DFT results

[DFT-LDA] carbon tetrabromide (CBr4) (I-42m, #121): electron effective mass = 0.92 electron masses